- charge-compensated Gd-doped tetragonal ZrO2 (P42/nmc) with Gd on 6.25% of cation sites and vacancies on 1.56% of O sites, in-plane lattice fixed to the polar phase's (111) plane at -1% biaxial strain, most stable orientation of this phase, one Zr30Gd2O63 special quasirandom structure: r2SCAN+rVV10 mean Born effective charge of Gd 4.07 e, mean Born effective charge of Zr 5.43 e, mean Born effective charge of O -2.72 e
- polar orthorhombic (Pca21) Hf0.5Zr0.5O2 with Gd on 6.25% of the cation sites and compensating vacancies on 1.56% of the O sites, (001) film at -3% biaxial strain, one quasi-random Hf15Zr15Gd2O63 cell: r2SCAN+rVV10 mean Born effective charge of Gd 4.09 e, mean Born effective charge of Hf 5.23 e, mean Born effective charge of Zr 5.31 e, mean Born effective charge of O -2.64 e